Zr4ZnC2Sb in No. 187 was studied in LDA (remark: doubtful: it includes the strain energy of another functional's geometry), where its enthalpy of formation equals -0.7 eV/atom.
Within SevenNet-l3i5 (machine-learned potential), RuNiCu4 in No. 123 is found to have a minimum optical phonon frequency ω_min at the Γ point (imaginary modes negative) of 84.12 cm-1.
Within HSE06, pseudocubic Si3P4 in No. 215 is found to have a calculated band gap of 1.1 eV.
Within PBEsol, Ta2WMoN4 in No. 156 is found to have an atomic volume of 10 A^3/atom.
NbRuIrCo in No. 47 (at p = 3 GPa) was studied in PET-OMat-S (machine-learned potential) (remark: without LO-TO splitting), where its highest optical phonon frequency at Γ equals 211 cm-1.
In3O4I in No. 123 was studied in r2SCAN, where its enthalpy of formation equals -1.4 eV/atom.
Within PET-OMat-S (machine-learned potential), Nb5Pd in No. 65 ((010)-plane biaxial strain: +2%, cell clamped out of plane) (remark: without LO-TO splitting) is found to have a highest optical phonon frequency at Γ of 207 cm-1.
Within QSGW, Mg2SeTe in No. 156 is found to have a calculated band gap of 3.7 eV.
Within r2SCAN, Be4SiC3N8 in No. 5 is found to have a calculated band gap of 3.6 eV.
Within LDA+SOC, C3IN in No. 11 (at p = 6 GPa) is found to have a minimum optical phonon frequency ω_min at the Γ point (imaginary modes negative) of 64.39 cm-1.
Within PET-OMAD-S (machine-learned potential), Ca4MgTe5 in No. 166 is found to have a C44 of 32.00 GPa, a Hill-averaged Poisson ratio of 0.234, a longitudinal sound speed in the polycrystalline material of 4.041 km s⁻¹, a polycrystalline transverse sound velocity of 2.380 km s⁻¹ and a Debye temperature derived from elastic moduli of 252.8 K.
Within LDA, HfTiSe2Te2 in No. 10 (under uniaxial strain of +1% in the [010] direction) is found to have a DOS within ~0.2 eV of EF of 0.306 states/eV per atom, a total energy per atom referenced to zero strain of 0.582 meV/atom and a uniaxial stress σ (positive in tension) of 0.807 GPa.
HfZrTi2N4 in No. 47 was studied in PBEsol+DMFT, where its largest local d moment surviving at long times in the paramagnet equals 0.157 μ_B, its instantaneous d-shell moment (maximum over sites) equals 1.455 μ_B and its ratio of the quasiparticle effective mass to the band mass equals 1.198.
ZnCdSe2 in No. 123 was studied in WC, where its enthalpy of formation equals -0.4 eV/atom.
Within LDA, Zr2InC in R-3m is found to have a DOS within ~0.2 eV of EF of 0.301 states/eV per atom and an avg. Fermi velocity vF of 5.202 10⁵ m/s.
Within WC, TaFe2Al in Fm-3m (on the lattice of VFe2Al) is found to have a magnetic moment of 0.0 Bohr magnetons per atom.